Q: What does r2SCAN+U give for Cs<sub>2</sub>Co(SO<sub>4</sub>)<sub>2</sub>·6H<sub>2</sub>O Tutton's salt?
A: The bulk modulus K is 27 GPa.